DFT results

Formula, Symmetry, Case, Method, Remark, Result
Al₅Cu₃Ni₂, Cm, -, HISS, -, density of states within about 0.4 eV of the Fermi level 0.210 states/eV per atom
CoRu₄Ta₂Ti₃, P4mm, -, HISS, -, density of states within about 0.2 eV of the Fermi level 0.501 states/eV per atom
TiSn3S2Se6, -, "Te substituting for S (next to 2 Sn and 1 Ti) in a sheet, 25% Te", HSEsol, doubtful, electron affinity 5.6 eV
Zn₂CdBe₂Se₅, R3m, "neutral selenium vacancy (next to 1 Be and 3 Zn), 40-atom cell", PBEsol+D3, -, calculated widest gap near the Fermi level 0.934 eV; calculated gap between filled and empty levels 0.934 eV
UPO4Cl, Cmcm, "(001) surface, 7.0 Å film", DFT (r2SCAN), -, electron affinity 4.5 eV
Cu₅Ru, Pm, -, hybrid DFT (HSE06), -, calculated band gap 0.0 eV
SnPb₂MgSe₄, C2/m, "(010) surface, 10.4 Å film", hybrid DFT (HSE06), -, calculated band gap 0.7 eV
CuCo₃S₈, R-3, "substitutional tellurium on the sulfur site (next to 3 Co and 1 S), 1 in 16", rev-vdW-DF2, -, density of states within about 0.4 eV of the Fermi level 0.576 states/eV per atom
V5CrC4, Cm, -, DFT (r2SCAN), -, density of states within about 0.4 eV of the Fermi level 0.555 states/eV per atom; energy of mixing from Cr3C2 and V3C2 in the Cmcm structure 4.002 meV/atom
Nb₃HfC₂N₂, Cm, "(010) surface, 4.6 Å film", hybrid DFT (HSE06), -, density of states within about 0.2 eV of the Fermi level 0.501 states/eV per atom
GaPdMg₃, Pmmn, -, PET-MAD-S 1.6 (machine-learned potential), -, bulk modulus 63 GPa
AlCu₅Ni₂Pt₂, C2, "(100) surface, 6.3 Å film", EAM (force field), -, surface energy 1.9 J/m2
BiNd₂Sb₃O₈I₂, I4mm, -, SevenNet-0 (machine-learned potential), -, energy of formation -1.9 eV/atom
Ba₃SiI₂, Fddd, "(010) surface, 10.4 Å film", HISS, -, calculated smallest direct gap 0.871 eV
CoLaPoO₆, P312, "(11-20) surface, 5.2 Å film", DFT-PBEsol, -, largest spin moment on one atom 1.145 μB
SnPt₅P, P4/mmm, "neutral tin vacancy, 28-atom cell", DFT (r2SCAN), -, density of states within about 0.4 eV of the Fermi level 0.255 states/eV per atom
Mg4La2PtCu, Amm2, "(010) surface, 4.3 Å film", r2SCAN+SOC, -, work function 2.8 eV
RhCa₃, Pnma, "(100) surface, 7.6 Å film", TM, -, work function 2.7 eV
TaNaOCl₄, -, "neutral sodium vacancy in a sheet, 28-atom cell", DFT (r2SCAN), -, height between the outermost atoms 3.428 Å; mean outward shift of the defect site's first shell of neighbours 0.049 Å; largest shift of a host atom 0.319 Å
TiNb2, I4/mmm, -, HSEsol, -, calculated band gap 0.0 eV
In₆Pd₆Ca, C2/m, "neutral palladium vacancy (site 2 of 2), 26-atom cell, from the pure elements", DFT (r2SCAN), -, defect formation energy 1.5 eV
Cu₂NiCo, R-3m, "(11-20) surface, 6.2 Å film", HISS, doubtful: it includes the strain energy of another functional's geometry, surface energy 1.3 J/m2
Al₃Co₂, R-3m, "(10-11) surface, 4.7 Å film", DFT-PBEsol, -, surface energy 1.8 J/m2
MoVP₂, P-3m1, "(10-10) surface, 10.9 Å film", DFT-PBEsol, -, density of states within about 0.2 eV of the Fermi level 0.646 states/eV per atom
SnGe₅Te₆, Cm, "substitutional aluminum on the germanium site (site 4 of 5), 1 in 15", DFT (r2SCAN), -, calculated gap between filled and empty levels 0.000 eV
Ni₄Co₃Mo, I4/mmm, "(100) surface, 3.5 Å film", hybrid DFT (HSE06), -, net moment 1.2 μB/atom
Ba2Bi, I4/mmm, -, DFT (r2SCAN), -, volume 45 Å³/atom
WPtNi2, I-4m2, -, DFT-PBEsol, -, elastic constant C13 230.2 GPa; elastic constant C33 439.5 GPa; elastic constant C44 150.9 GPa; Poisson's ratio (Hill average) 0.328; longitudinal speed of sound in a polycrystal 5.234 km/s; transverse speed of sound in a polycrystal 2.647 km/s
CoAuS₂, R-3m, -, DFT (r2SCAN), -, lattice constant a 3.357 Å; lattice constant c 20.69 Å; density 7.897 g/cm³; mean distance to the nearest neighbour 2.263 Å; shortest distance between two atoms 2.247 Å
Mo₁₀Ta, C2/m, "(100) surface, 16.8 Å film", vdW-DF-C09, doubtful: the cell may not be fully relaxed, work function 3.4 eV
Sn₂Pd₄Ca₃, C2/m, -, DFT-PBEsol, -, shear modulus (Hill average) 26.73 GPa; Young's modulus (Hill average) 70.96 GPa; Poisson's ratio (Hill average) 0.327; longitudinal speed of sound in a polycrystal 3.989 km/s; transverse speed of sound in a polycrystal 2.021 km/s; elastic Debye temperature 240.4 K
ordered Mg₀.₅Zn₀.₅Te, I-42d, "(110) surface, 20.0 Å film", r2SCAN+rVV10, -, ionization energy 5.8 eV